First-principles data

At the r2SCAN meta-GGA level, a neutral Pt vacancy in CaPt8 (I4/mmm) shows a vacancy-induced Δμ_tot of 0.00 μ_B.
According to r2SCAN meta-GGA, Sc2CO (R-3m) has a surface energy of the most stable facet and termination of 1.29 J/m^2 and a work function of the most stable termination of the lowest-energy surface of 3.30 eV.
At the r2SCAN+rVV10 level, Ga4SeS3 (P63/mmc) shows an E_form of -0.75 eV per atom.
According to r2SCAN meta-GGA, orthorhombic Co₅Eu (Pnma) has a B_0 of 117 GPa.
At the r2SCAN meta-GGA level, orthorhombic Cu₂HgO₄ (Pbcm) shows a density ρ of 8.09 g/cc, an E_hull (compound itself excluded from the hull) of 28 meV atom⁻¹ and an atomisation energy per atom of 3.34 eV per atom.
At the r2SCAN meta-GGA level, tetragonal N₂ScZr (P4/mmm) shows an E_form of -2.11 eV per atom.
At the r2SCAN meta-GGA level, tetragonal N₁₆Zr₁₁ (P-4) shows a density ρ of 6.56 g/cc, an E_hull (compound itself excluded from the hull) of 150 meV atom⁻¹ and an atomisation energy per atom of 6.72 eV per atom.
According to r2SCAN meta-GGA, orthorhombic Au₃BaLa (Cmcm) has an atomic volume of 28.3 Å³ per atom.
According to r2SCAN meta-GGA, tetragonal HfNbSSbSi₂ (P4/nmm) has a net spin moment of 0.00 μB per atom.
At the r2SCAN+U level, monoclinic AuCu₇GdLa₂₃O₄₈ (Cm) shows a density ρ of 6.64 g/cc and an E_hull (compound itself excluded from the hull) of 13 meV atom⁻¹.
At the r2SCAN meta-GGA level, the (102) surface of CaPd2Ga2 (P4/nmm) shows a γ_surf of 1.10 J/m^2.
At the r2SCAN+U level, monoclinic Cu₇La₂₄MnO₄₈ (C2/m) shows a density ρ of 6.41 g/cc and an E_hull (compound itself excluded from the hull) of 19 meV atom⁻¹.
According to r2SCAN+rVV10, tetragonal Ba₂KS₅Sb (I4/mcm) has an E_form of -1.42 eV per atom.
At the r2SCAN+rVV10 level, a (10-11)-oriented surface of hexagonal Ni₃Te (P6₃/mmc) shows a γ_surf of 0.86 J/m^2.
According to r2SCANh, Mg3Zn12SnSe16 (I-43m) has an atomic volume of 24.2 Å³ per atom.
At the r2SCAN+D4 level, rhombohedral Ga₃PtTe (R-3m) shows an atomic volume of 22.0 Å³ per atom.